Simulation summary

With harmonic transition-state theory on rev-vdW-DF2, we obtain for the reaction Al(C2H5)2(Cp)* → Al(C2H5)(Cp)* + C2H5* on Al/Sc-terminated Al3Sc(111) (remark: this method missed its lab check on barriers) a log10 k_fwd (s⁻¹) at 200 °C of 8.2, a log10 k_fwd (s⁻¹) at 300 °C of 9.1, a log10 k_fwd (s⁻¹) at 400 °C of 9.7, a log10 of the reverse rate constant in s⁻¹ at 300 °C, per site at unit coverages of 7.6 and a log10 of the probability of reaction per surface impingement from the gas at 300 °C of 0.0.